We ran r2SCAN solubility by mass action in a pair-diffusion simulation on silicon with an initial P concentration of 7.5×10²⁰ cm⁻³ in the top 20 nm and 1×10¹⁸ cm⁻³ background B, after 0.0047 s of diffusion at 1250 °C and 0.68 times the interstitial level and found that its active dopant concentration at the surface is 33.0 10¹⁹ cm⁻³.
We ran VASP (LDA) on 30-nm-thick germanium with 4×10²⁰ Ga atoms/cm³ on a wafer with 1×10¹⁸ P atoms/cm³ following heat treatment at 850 °C for 0.003 s and found that its active dopant concentration at the surface is 38.1 10¹⁹ cm⁻³.